Calculated properties

- Ba3Sr3Pb2SO (space group I-42m): SevenNet-0 (machine-learned potential) (remark: doubtful: the cell and its end members may not have kept one structure) mixing enthalpy with respect to P-4m2 Ba3Sr3Pb2O2 and P-4m2 Ba3Sr3Pb2S2 22.90 meV atom⁻¹